Computed values

scalar-relativistic Hartree-Fock gives an isolated Sc⁰–La⁰ atom pair (lowest electronic state found, relative to the separated-atom limit) (remark: not checked against measurements) an interaction energy ΔE_int at 2.2 Å of 2.837 eV and an interaction energy ΔE_int at 2.4 Å of 1.569 eV. ωB97M-V/SMD//B3LYP-D4 with no outer waters gives aqueous [SiO(C6H4O2)(OH)2]²⁻ (tetrahedral, singlet, ligand bound by 1 phenolic O; ligand, in any protonation state: catecholate) a Wiberg bond order from Si to the ligand's phenolic O of 0.60, a Si–O(oxo) Wiberg bond order of 1.10, a smallest WBI between Si and coordinated OH⁻ of 0.66 and a largest Si–O(hydroxo) Wiberg bond index of 0.72.